Calculated properties

BaMgGa<sub>2</sub> (space group P2<sub>1</sub>/m, No. 11) was studied in r²SCAN, where its interband contribution to ε<sub>2</sub> at 0.5 eV equals 24, its interband contribution to ε<sub>2</sub> at 0.75 eV equals 26, its interband contribution to ε<sub>2</sub> at 1 eV equals 17, its interband contribution to ε<sub>2</sub> at 1.25 eV equals 19, its interband contribution to ε<sub>2</sub> at 1.5 eV equals 25 and its interband contribution to ε<sub>2</sub> at 2 eV equals 16. Mg<sub>3</sub>Pt<sub>2</sub>In (space group Fd-3m, No. 227) was studied in r²SCAN, where its interband contribution to ε<sub>2</sub> at 3 eV equals 12 and its interband contribution to ε<sub>2</sub> at 5 eV equals 4.1. MgPt5Si (space group P4/mmm) was studied in r²SCAN, where its interband contribution to ε<sub>2</sub> at 3 eV equals 15 and its interband contribution to ε<sub>2</sub> at 5 eV equals 6.4. Within r²SCAN, Na<sub>4</sub>CdTl<sub>3</sub> (space group P-4m2, No. 115) is found to have an interband contribution to ε<sub>2</sub> at 0.5 eV of 63, an interband contribution to ε<sub>2</sub> at 0.75 eV of 25, an interband contribution to ε<sub>2</sub> at 1 eV of 16, an interband contribution to ε<sub>2</sub> at 1.25 eV of 21, an interband contribution to ε<sub>2</sub> at 1.5 eV of 33 and an interband contribution to ε<sub>2</sub> at 2 eV of 27.